Simulation summary

* diffusion of the pair of substitutional Cl and a vacancy on Cu sites along the Σ5 (310)[001] symmetric tilt grain boundary in θ-CuAl2: r2SCAN (remark: not checked against measurements; the defect's lowest form includes an antisite, and might come apart) ΔE_seg (reference: same defect in bulk CuAl2, negative = segregation favored) -0.86 eV
* diffusion of the Cu self-interstitial along the coincidence interface of Al-terminated θ-CuAl2(001) with N-terminated WC-type TaN(0001), matched at 3:15 surface cells, rotated by 15°, TaN strained by 0.1% and -3.7%: RPBE (remark: the same calculation in r2SCAN missed its lab check; an idealized interface) ΔE_seg (reference: same defect in bulk CuAl2, negative = segregation favored) -1.14 eV
* diffusion of the interstitial O along the coincidence interface of Al-terminated θ-CuAl2(001) with O-terminated α-quartz SiO2(0001), matched at 3:5 surface cells, rotated by 15°, SiO2 strained by 3.5% and -0.4%: RPBE (remark: the same calculation in r2SCAN missed its lab check; an idealized interface) ΔE_seg (reference: same defect in bulk CuAl2, negative = segregation favored) -1.08 eV